First-principles data

In2CrZr2S6 [C2/m] | r2SCAN+U+rVV10 (remark: has imaginary modes; without LO-TO splitting) | ω_max(Γ) 322 cm^-1
La6Al2SiS14 [P3], electrons | HSE06 with spin–orbit coupling | Seebeck coefficient S at T = 900 K and doping concentration 1e+18 cm⁻³ -641 μV/K | Seebeck coefficient S at T = 900 K and doping concentration 1e+19 cm⁻³ -443 μV/K | Seebeck coefficient S at T = 900 K and doping concentration 1e+20 cm⁻³ -247 μV/K | Seebeck coefficient S at T = 900 K and doping concentration 1e+21 cm⁻³ -63 μV/K